Calculated properties

HSE06-D3(BJ)//r2SCAN+rVV10 with a ωB97M-V cluster correction run on (0001)-oriented beta-Si₃N₄ with surface concentrations of 6.0 NH₂/nm2 and 6.0 NH/nm2, reaction N-SiH2I* + H → N-SiHI* + H2 (hydrogen abstraction by a radical; following N-H* + SiH2I2 → N-SiH2I* + HI; the grafted Si is bonded to one NH of the surface), simulation cell of area 1.50 nm² (remark: not checked against measurements) finished: reaction energy from separated reactants to separated products = -0.61 eV, relative energy of the adsorbed product state before desorption (separated reactants = 0) = -0.69 eV, gaseous product desorption energy = 0.07 eV